Within r2SCAN+rVV10//rev-vdW-DF2, the reaction WF6(g) + 3 HCHO(g) → W(s) + 3 CO(g) + 6 HF(g) (remark: this method missed its lab check, putting depositions too far uphill) is found to have a ZPE-uncorrected reaction energy (electronic energies only) of 4.31 eV, a Gibbs free energy of reaction at 200 °C and 1 bar partial pressure of each gas of 0.80 eV, a Gibbs free energy of reaction at 300 °C and 1 bar partial pressure of each gas of 0.11 eV and a Gibbs free energy of reaction at 400 °C and 1 bar partial pressure of each gas of -0.59 eV. Bi_Si at the perfect screw dislocation in silicon (No. 227) (Burgers vector 1/2⟨110⟩, line along ⟨110⟩, core structure: glide set, reconstructed with a double period, one defect per 15.4 Å of line) was studied in r²SCAN (remark: this method missed its lab check), where its dislocation binding energy of the defect with charge +1, positive if attractive equals 0.41 eV. An O atom (bonded to 4 Zn; 3.06 Å from the defect) at interstitial H (charge -1; as H on metal; nearest metals Zn at 1.6 Å, Zn at 1.7 Å, Zn at 2.0 Å, Zn at 2.6 Å and Zn at 3.4 Å) in In-Zn-O in the amorphous phase (In:Zn at. ratio 1:3) was studied in r²SCAN (remark: not checked against measurements; a learned potential made the glass; usually not the lowest form at this charge; without the cell's charged background, about 0.2 eV higher per unit of positive charge; with the core hole its sign may differ), where its O 1s BE shift (initial state only) vs. mean O BE of the defect-free film equals -0.18 eV and its O 1s BE shift (initial state only, same atom, defective minus pristine) equals -0.01 eV. Within rev-vdW-DF2, Ru(CO)5 adsorbed on Al-terminated RuAl(100) precovered with 16.1 H per nm² (1.61 nm² cell) is found to have a shortest Ru–Al bond length between adsorbate and surface of 2.71 Å, a shortest C–Al bond length between adsorbate and surface of 2.14 Å, a shortest C–Ru bond length between adsorbate and surface of 2.08 Å, a shortest O–Al bond length between adsorbate and surface of 1.96 Å, a largest Ru-C bond length inside the adsorbate of 2.09 Å and a largest C-O bond length inside the adsorbate of 1.44 Å. Within PBEsol ΔSCF on r2SCAN+rVV10 geometries, a W atom (in C4O4W; bonded to 4 C, and to 4 Pt of the surface) of the adsorbed product of the step W(CO)5* → W(CO)4* + CO* (earlier: W(CO)6 dissociates at its bond to CO) on clean Pt(111) (adsorption density 0.94 nm⁻²) (remark: its lab check passed, but had no case like this; the program warned about the relaxation's electronic state; its calibration, in a metal, may not carry over; the product may have lower forms; less sure for a transition metal in a compound) is found to have a W 4f7/2 BE (vs. E_F, one-point calibration to experiment) of 31.01 eV. The recoil ejection of Hf from the surface of HfO2(-111) (monoclinic), bare then modified, O ⟶ 2 Cl at 0.8 nm⁻² (kick along the outward normal to Hf, 5 Hf-O and 2 Hf-Cl bonds to the surface, 1.77 Å below the highest atom, 1.31 nm² cell at 0 K) was studied in HSE06 on r2SCAN geometries (remark: not checked against measurements), where its unrelaxed removal energy of neutral Hf (all atoms fixed) equals 24.84 eV. Within PBE0-D3(BJ) on r2SCAN+rVV10 geometries, the reaction Ti-O + NH3 → Ti-NH2 + H-O of one molecule with one Ti-O bond in amorphous TiSi2O6 network (one site selected for a low-lying product, d(Ti–O) = 2.18 Å, ∠Ti–O–Ti = 92° and 98° involving this bond, attacked Ti with 6 O neighbors, leaving O with 3 Ti) (remark: a learned potential made the glass) is found to have a calculated supercell bandgap at the Γ point prior to insertion of the molecule of 5.79 eV, a calculated Γ–Γ gap of the periodic cell at the reactant-complex geometry of 5.57 eV, a calculated zone-centre energy gap of the cell at the reaction's saddle point of 5.44 eV and a calculated supercell band gap at Γ in the product state of 5.55 eV. An ordered monolayer of the thiol C7H8S (R-SH → RS* + ½ H2, R = benzyl) on bare Ag(111) (3.97 molecules per nm², 2 per cell) was studied in optB88-vdW on rev-vdW-DF2 geometries (remark: this kind of calculation missed its lab check; without the metal adatoms that real thiolates bind; such changes were mostly too negative; noisy by about 0.05 eV), where its work function difference (coated minus uncoated) equals -0.59 eV. Within ωB97M(2) with measured sublimation enthalpies and rev-vdW-DF2's formation energy of the solid, the reaction Ni(acac)2(g) + 2 SiH4(g) → NiSi2(s) + 2 CH2CCHCCH(g) + 3 H2(g) + 4 H2O(g) (acac: acetylacetonate) (remark: the same calculation in ωB97M-V missed its lab check) is found to have a ΔH_rxn(298 K) of 6.02 eV. Within HSE06 on r2SCAN+rVV10 geometries, wurtzite CaO with 1 Be on Ca sites in a 16-formula-unit supercell (fully relaxed) (remark: not checked against measurements; the wurtzite cell's phonons weren't tested) is found to have an energy above the rock-salt phase of 142.2 meV per formula unit. An unsupported nanowire of diameter 0.59 nm with its axis along [10-10], made of titanium (No. 194) (8 atoms per unit cell, T = 300 K, transport along the wire axis) was studied in r²SCAN (remark: not checked against measurements; partly reconstructed from the ideal cut; magnetic here, unlike the bulk, perhaps spuriously; a lower magnetic state may have been missed), where its G_ball (ΔE_F = -0.2 eV) equals 0.751 G₀, its G_ball (ΔE_F = -0.1 eV) equals 0.988 G₀, its G_ball (ΔE_F = +0.1 eV) equals 0.872 G₀ and its G_ball (ΔE_F = +0.2 eV) equals 0.651 G₀. Within binary-encounter-Bethe (BEB) theory on G0W0 levels//ωB97X-D3(BJ), gaseous SiF(OEt) (name: ethoxofluorosilicon) (remark: not checked against measurements) is found to have a total electron-impact ionization cross section at 12 eV of 0.284 Å², a total electron-impact ionization cross section at 15 eV of 1.19 Å², a total electron-impact ionization cross section at 20 eV of 3.46 Å², a total electron-impact ionization cross section at 30 eV of 7.09 Å², a total electron-impact ionization cross section at 50 eV of 10.3 Å² and a total electron-impact ionization cross section at 70 eV of 11.2 Å². Within GGA-PBEsol, P diffusion in the fcc Ir matrix, away from grain boundaries (remark: the same calculation in r2SCAN missed its lab check) is found to have a diffusion activation energy Q, including any defect formation of 2.59 eV. Within PBEsol on HSE06 geometries, Cl on O's site next to a vacancy of O in monoclinic ZrO2 (P21/c) (charge 0, spin 1/2, on the O site with 3 Zr at a mean 2.09 Å and the O site with 3 Zr at a mean 2.09 Å, about C1 symmetry, nucleus: Zr with 5 O at 2.11 to 2.34 Å and 1 Cl at 2.42 Å, with the most spin) is found to have a site spin magnetisation (Voronoi-cell integration) of 0.376 electrons. an adatom of Al on the S face on free-standing monolayer WSSe (Janus 2H) was studied in HSE, where its most stable charge state for E_F at midgap equals 1 e, its upper end of the range of stable charges equals 1 e and its lowest thermodynamically stable charge state equals 0.00 e. Within GGA-PBEsol, Al-site Ge at the [1-10] symmetric tilt Σ3 (111) grain boundary in CsCl-type NiAl (1 solute atom per 0.57 nm²) (remark: not checked against measurements; the fracture surfaces are metastable) is found to have a Rice-Wang change in work of separation per solute atom, solute at its most stable site on either fracture surface (negative if embrittling) of -0.83 eV. Within rev-vdW-DF2, Hf(MeCp)2 adsorbed on Si-terminated HfSi(210) (axes b < c < a) is found to have a shortest Hf–Si bond length between adsorbate and surface of 2.71 Å, a d_min(Hf_ads-Hf_surf) of 3.62 Å, a shortest C–Hf bond length between adsorbate and surface of 2.64 Å, a shortest H–Hf bond length between adsorbate and surface of 2.20 Å, a largest Hf-C bond length inside the adsorbate of 2.58 Å and a longest C-C bond length in the adsorbate of 1.50 Å. Within r2SCAN with semicore states, an O atom (bonded to 2 In and 2 Ga at 1.85 to 2.38 Å) in amorphous In-Ga-Zn oxide (In:Ga:Zn = 2:3:1) (defect-free, quenched sample 7) (remark: such values missed their lab check; a learned potential made the glass) is found to have a C_Q(¹⁷O) of -4.02 MHz. iridium oxide (No. 136) (rutile-type, (010)[001] shear, all other stress components relaxed) was studied in RPBE (remark: not checked against measurements; another distortion may set in much earlier), where its engineering shear strain γ_m corresponding to the stress maximum equals 38.5 %. Within r²SCAN, an O atom (bonded to 2 Ga and 1 Zn; 2.95 Å from the defect) at an O vacancy holding one H (charge -1; as H on metal; the missing O was bonded to 3 Ga; nearest metals Ga at 1.6 Å, Ga at 1.7 Å, Ga at 2.2 Å, Zn at 3.3 Å and Ga at 3.5 Å) in Ga-Zn-O in the amorphous phase (Ga:Zn at. ratio 2:1) (remark: not checked against measurements; a learned potential made the glass; metals trap two of the electrons; without the cell's charged background, about 0.2 eV higher per unit of positive charge; with the core hole its sign may differ) is found to have an O 1s BE shift (initial state only) vs. mean O BE of the defect-free film of -0.14 eV and an O 1s BE shift (initial state only, same atom, defective minus pristine) of -0.25 eV. A recoiling O atom in Si2N2O (sinoite structure, axes c < b < a, bonded to 2 Si, 200-atom cell at 0 K, kicked about 3° off the line of one of its bonds, towards that neighbour, 3° from pointing at a bonded neighbour, 84° from the c axis, on a line that passes 0.1 Å from the Si atom 1.6 Å ahead, one trajectory after a recoil of 51.4 eV) was studied in r2SCAN molecular dynamics (remark: the pseudopotentials are a few % off in the closest collision), where its kinetic energy of the primary knock-on atom at 27.65 fs equals 4.48 eV, its kinetic energy of the primary knock-on atom at 42.01 fs equals 2.14 eV, its kinetic energy of the primary knock-on atom at 63.47 fs equals 1.40 eV, its kinetic energy of the primary knock-on atom at 92.6 fs equals 0.30 eV, its kinetic energy of the primary knock-on atom at 140.19 fs equals 0.08 eV and its kinetic energy of the primary knock-on atom at 210.32 fs equals 0.06 eV. Within r2SCAN+rVV10, wurtzite AlN doped with Zr (6.25% of cation sites), charge-compensated by cation vacancies (2.08% of cation sites) ((0001) film, ε_xx = ε_yy = +1%, single SQS cell (Al44Zr3N48)) is found to have a mean bond length at Zr sites of 2.066 Å. A Ga atom (bonded to 4 O; 3.11 Å from the defect) at interstitial H (charge -1; as H on metal; nearest metals Ga at 1.6 Å, Ga at 1.6 Å, Ga at 2.5 Å, Ga at 3.1 Å and Ga at 3.3 Å) in amorphous multicomponent oxide with In, Ga and Zn cations in a mole ratio of 1:4:1 was studied in r²SCAN (remark: not checked against measurements; a learned potential made the glass; usually not the lowest form at this charge; includes a lasting rearrangement of the glass; without the cell's charged background, about 0.2 eV higher per unit of positive charge; with the core hole its sign may differ), where its Ga 1s BE shift (initial state only) vs. mean Ga BE of the defect-free film equals 0.32 eV and its Ga 1s BE shift (initial state only, same atom, defective minus pristine) equals -0.37 eV. the second transition state for cleavage of the Si–O bond in the SiO2 cluster model Si(OSiH3)(OH)2-OSiH3 by OH⁻ in water (6 further explicit waters, etchant at 1 mol/L, associative path; at this point: Si-O breaks) was studied in B3LYP-D4/C-PCM, where its Si-O bond distance (bond to the leaving group) equals 2.302 Å and its imaginary frequency magnitude equals 208 cm⁻¹.